{"formula": "one N2 molecule on free-standing monolayer h-BN with a triangular nine-atom hole (six B and three N) whose 9 rim atoms each carry one H", "xc": "HSE06-D3(BJ) on r²SCAN+rVV10 geometries", "remark": "r2SCAN+rVV10 missed its lab check on the few such cases measured; a lower path may be missing; partly strain, at r2SCAN+rVV10's lattice constant", "transition-state energy ETS for crossing the membrane, relative to the free gas [eV]": 0.085, "permeation barrier height E(TS) − E(physisorbed) [eV]": 0.236}
{"formula": "one H2 molecule on free-standing graphene with a divacancy whose 4 rim atoms are replaced by O", "xc": "RPBE-D3(0) on r²SCAN+rVV10 geometries", "remark": "r2SCAN+rVV10 missed its lab check on the few such cases measured; partly strain, at r2SCAN+rVV10's lattice constant", "transition-state energy ETS for crossing the membrane, relative to the free gas [eV]": 2.18, "permeation barrier height E(TS) − E(physisorbed) [eV]": 2.26}